{"compound": "methylated amorphous SiO2 with 2.8 × 10¹⁴ Si-CH3/cm² and 1.4 × 10¹⁴ OH/cm² (SiOCH model)", "system": "SnCl4 adsorbed, supercell area of 1.45 nm²", "method": "r²SCAN+rVV10", "remark": "one patch of a glass that a learned potential made; the slab may have a lower form", "minimum interatomic distance between Sn of the adsorbed molecule and O of the substrate surface [Å]": 2.49, "minimum interatomic distance between Cl of the adsorbed molecule and H of the substrate surface [Å]": 2.45, "net Bader charge on the adsorbed molecule [e]": -0.02}